{"compound": "rhombohedral Ti₃B₂C₂", "space_group": "R-3m", "method": "DFT (r2SCAN)", "resistivity at 300 K [μΩ cm]": 9.2}
{"compound": "Bi2FeTa3O12", "space_group": "Pc", "method": "r2SCAN+U, with HSE06's ε∞", "static dielectric constant": 76.2}